{"compound": "CaCu3Ni4O12", "space_group": "Im-3", "method": "r²SCAN+U", "modulus of elasticity in shear [GPa]": 95.2, "Young's modulus of elasticity [GPa]": 245, "Poisson's coefficient ν": 0.29, "D_calc [g/cm³]": 5.94, "modulus of hydrostatic compression [GPa]": 192, "universal elastic anisotropy index": 0.00}
{"compound": "LiZnGe", "space_group": "P-6m2", "method": "r2SCAN", "modulus of elasticity in shear [GPa]": 38.7, "Young's modulus of elasticity [GPa]": 95.4, "Poisson's coefficient ν": 0.23, "D_calc [g/cm³]": 4.99, "modulus of hydrostatic compression [GPa]": 57.7, "universal elastic anisotropy index": 0.44}
{"compound": "Ag2Cu(NO3)4", "space_group": "P-1", "method": "r2SCAN", "modulus of elasticity in shear [GPa]": 6.4, "Young's modulus of elasticity [GPa]": 17.4, "Poisson's coefficient ν": 0.37, "D_calc [g/cm³]": 3.67, "modulus of hydrostatic compression [GPa]": 17.1, "universal elastic anisotropy index": 5.8}
{"compound": "La₄YMg₂", "space_group": "R-3m", "method": "r2SCAN", "modulus of elasticity in shear [GPa]": 14.6, "Young's modulus of elasticity [GPa]": 38.1, "Poisson's coefficient ν": 0.31, "D_calc [g/cm³]": 4.91, "modulus of hydrostatic compression [GPa]": 32.8, "universal elastic anisotropy index": 2.4}
{"compound": "VCo₂Pt", "space_group": "P4/mmm", "method": "r2SCAN", "modulus of elasticity in shear [GPa]": 133, "Young's modulus of elasticity [GPa]": 325, "Poisson's coefficient ν": 0.22, "D_calc [g/cm³]": 12.2, "modulus of hydrostatic compression [GPa]": 194, "universal elastic anisotropy index": 0.55}
{"compound": "ordered ZnTe₀.₁₂₅Se₀.₈₇₅", "space_group": "F-43m", "method": "r2SCAN", "modulus of elasticity in shear [GPa]": 29.2, "Young's modulus of elasticity [GPa]": 75.9, "Poisson's coefficient ν": 0.30, "D_calc [g/cm³]": 5.33, "modulus of hydrostatic compression [GPa]": 62.6, "universal elastic anisotropy index": 0.79}
{"compound": "MgPtAuIn", "space_group": "F-43m", "method": "r2SCAN", "modulus of elasticity in shear [GPa]": 25.3, "Young's modulus of elasticity [GPa]": 71.0, "Poisson's coefficient ν": 0.41, "D_calc [g/cm³]": 12.6, "modulus of hydrostatic compression [GPa]": 126, "universal elastic anisotropy index": 9.8}
{"compound": "Ca₅CoO₆", "space_group": "C2/m", "method": "r²SCAN+U", "modulus of elasticity in shear [GPa]": 75.1, "Young's modulus of elasticity [GPa]": 188, "Poisson's coefficient ν": 0.25, "D_calc [g/cm³]": 3.77, "modulus of hydrostatic compression [GPa]": 125, "universal elastic anisotropy index": 0.02}
{"compound": "TiIrAuZn", "space_group": "P4mm", "method": "r2SCAN", "modulus of elasticity in shear [GPa]": 67.4, "Young's modulus of elasticity [GPa]": 179, "Poisson's coefficient ν": 0.33, "D_calc [g/cm³]": 13.6, "modulus of hydrostatic compression [GPa]": 171, "universal elastic anisotropy index": 0.27}
{"compound": "Ba3Nb16O23", "space_group": "Cmmm", "method": "r2SCAN", "modulus of elasticity in shear [GPa]": 107, "Young's modulus of elasticity [GPa]": 272, "Poisson's coefficient ν": 0.27, "D_calc [g/cm³]": 6.90, "modulus of hydrostatic compression [GPa]": 193, "universal elastic anisotropy index": 0.41}
{"compound": "BaPb(BO3)2", "space_group": "R-3", "method": "r2SCAN", "modulus of elasticity in shear [GPa]": 34.7, "Young's modulus of elasticity [GPa]": 92.9, "Poisson's coefficient ν": 0.34, "D_calc [g/cm³]": 5.59, "modulus of hydrostatic compression [GPa]": 91.6, "universal elastic anisotropy index": 1.8}
{"compound": "Cu₂ZnIn₂S₅", "space_group": "Cm", "method": "r2SCAN", "modulus of elasticity in shear [GPa]": 28.5, "Young's modulus of elasticity [GPa]": 75.7, "Poisson's coefficient ν": 0.33, "D_calc [g/cm³]": 4.63, "modulus of hydrostatic compression [GPa]": 74.0, "universal elastic anisotropy index": 1.0}
{"compound": "Co₈Pt₃", "space_group": "C2/m", "method": "r2SCAN", "modulus of elasticity in shear [GPa]": 85.6, "Young's modulus of elasticity [GPa]": 227, "Poisson's coefficient ν": 0.33, "D_calc [g/cm³]": 13.1, "modulus of hydrostatic compression [GPa]": 218, "universal elastic anisotropy index": 1.6}
{"compound": "Co₂NiIrGa₄", "space_group": "R-3m", "method": "r2SCAN", "modulus of elasticity in shear [GPa]": 71.1, "Young's modulus of elasticity [GPa]": 189, "Poisson's coefficient ν": 0.33, "D_calc [g/cm³]": 10.7, "modulus of hydrostatic compression [GPa]": 182, "universal elastic anisotropy index": 0.82}
{"compound": "Ta₂Mo₂O₁₁", "space_group": "R-3m", "method": "r²SCAN+rVV10", "modulus of elasticity in shear [GPa]": 28.7, "Young's modulus of elasticity [GPa]": 73.3, "Poisson's coefficient ν": 0.28, "D_calc [g/cm³]": 5.30, "modulus of hydrostatic compression [GPa]": 37.3, "universal elastic anisotropy index": 2.4}
{"compound": "Ca₈Sb₅Te", "space_group": "I-4", "method": "r²SCAN+rVV10", "modulus of elasticity in shear [GPa]": 23.6, "Young's modulus of elasticity [GPa]": 59.8, "Poisson's coefficient ν": 0.27, "D_calc [g/cm³]": 4.19, "modulus of hydrostatic compression [GPa]": 43.0, "universal elastic anisotropy index": 0.32}